DFT results

Crystal  Theory  Nearest-neighbor Cu distance at the saddle point of the minimum-barrier hop [angstrom]  Saddle-point height over the outermost atom of the clean surface, lowest-energy hopping path [angstrom]  Bader charge at the saddle point of the lowest-barrier hop [e]  abs(m_s) of the adatom from Hirshfeld partitioning, saddle point of the lowest-barrier hop [Bohr magnetons]
single Mn adatom on 1.5% biaxially tensile-strained Cu(100)  r2SCAN+rVV10  2.40  1.94  0.51  5.02